PBE0-D3(BJ)//ωB97X-D3(BJ) predicts that the gas-phase protonolysis WO2Cl2 + (CH3)3CNH2 → WO2((CH3)3CNH)Cl + HCl (remark: the same calculation in ωB97M-V missed its lab check on activation energies) has a 298 K activation enthalpy for the singlet channel measured from the separated-reactant asymptote of 22.5 kJ mol⁻¹.
ωB97M-V//ωB97X-D3(BJ) predicts that the gas-phase abstraction Ti(CH3)2Cp2 + H → Ti(CH2)(CH3)Cp2 + H2 (remark: this method missed its lab check on activation energies) has an enthalpy of the doublet transition state relative to the separated reactants at 298 K of 20.2 kJ mol⁻¹.
r2SCAN-D4//ωB97X-D3(BJ) gives gas-phase SiHCl3 activation by Pt(CH2CHCH2)2 through oxidative addition to yield PtH(CH2CHCH2)2(SiCl3) (remark: the same calculation in ωB97M-V missed its lab check on activation energies) a 298 K activation enthalpy for the singlet channel measured from the separated-reactant asymptote of 28.0 kJ mol⁻¹.
PW6B95-D3(BJ)//ωB97X-D3(BJ) gives the reaction of Ga(C2H5)3 with HBr to form Ga(C2H5)2Br and C2H6 in the gas phase (remark: the same calculation in ωB97M-V missed its lab check on activation energies) a 298 K activation enthalpy for the singlet channel measured from the separated-reactant asymptote of 0.4 kJ mol⁻¹.
r2SCAN-D4//ωB97X-D3(BJ) gives the homogeneous gas reaction in which Al(C2H5)2Cl and Zn(C2H5)2 swap ligands to yield Al(C2H5)3 and Zn(C2H5)Cl (remark: not checked against measurements; the saddle lies below the separated products) a 298 K activation enthalpy for the singlet channel measured from the separated-reactant asymptote of -14.8 kJ mol⁻¹.
ωB97M-V//ωB97X-D3(BJ) gives the gas-phase ligand exchange Ti(CH3)2Cp2 + Si2H6 → TiH(CH3)Cp2 + CH3SiH2SiH3 (remark: not checked against measurements) a 298 K activation enthalpy for the singlet channel measured from the separated-reactant asymptote of 127.7 kJ mol⁻¹.
r2SCAN-D4//ωB97X-D3(BJ) gives the reaction of Ta(CH3)3Cl2 with PH3 to form Ta(CH3)2(PH2)Cl2 and CH4 in the gas phase (remark: the same calculation in ωB97M-V missed its lab check on activation energies) a 298 K activation enthalpy for the singlet channel measured from the separated-reactant asymptote of 82.7 kJ mol⁻¹.
PW6B95-D3(BJ)//ωB97X-D3(BJ) (ωB97X-V for some structures) predicts that the reaction of WH(O)Cl3 with H2 to form WH2(O)Cl2 and HCl in the gas phase (remark: the same calculation in ωB97M-V missed its lab check on activation energies) has a 298 K activation enthalpy for the singlet channel measured from the separated-reactant asymptote of 113.4 kJ mol⁻¹.